Calculated properties

At the ωB97M-V//ωB97X-D3(BJ) level, PtCl(CO)<sub>2</sub>(g) dissociating to PtCl(CO)(g) and CO(g) (remark: not checked against measurements) shows a bond dissociation energy at 0 K of 0.80 eV. At the PBE0-D3(BJ)//ωB97X-D3(BJ) level, CuF(OH)(g) dissociating to CuF(g) and OH(g) (remark: not checked against measurements; the double hybrid and the other functionals disagree) shows a bond dissociation energy at 0 K of 2.93 eV. According to ωB97M-V//ωB97X-D3(BJ), the vapor-phase elimination of atomic H from BHBr<sub>2</sub> to give BBr<sub>2</sub> (remark: not checked against measurements) has a bond dissociation energy at 0 K of 4.46 eV. At the r²SCAN-D4//ωB97X-D3(BJ) level, the gas-phase dissociation Mo(NtBu)2Br → Mo(NtBu)Br + NtBu (remark: not checked against measurements) shows a bond dissociation energy at 0 K of 4.42 eV. At the B2GP-PLYP-D3(BJ)//ωB97X-D3(BJ) level, the vapor-phase elimination of atomic F from RhF<sub>5</sub> to give RhF<sub>4</sub> (remark: not checked against measurements) shows a bond dissociation energy at 0 K of 1.49 eV. According to PBE0-D3(BJ)//ωB97X-D3(BJ), the gas-phase dissociation CrOCl4 → CrOCl3 + Cl (remark: not checked against measurements) has a bond dissociation energy at 0 K of 0.70 eV. At the B2GP-PLYP-D3(BJ)//ωB97X-D3(BJ) level, the gas-phase dissociation GeMe3(NC4H8) → GeMe3 + NC4H8 (ligand: pyrrolidino) (remark: not checked against measurements) shows a bond dissociation energy at 0 K of 3.29 eV. At the B2GP-PLYP-D3(BJ)//ωB97X-D3(BJ) level, the gas-phase dissociation WCl5(NCMe) → WCl4(NCMe) + Cl (NCMe: acetonitrile) (remark: not checked against measurements) shows a bond dissociation energy at 0 K of 2.71 eV.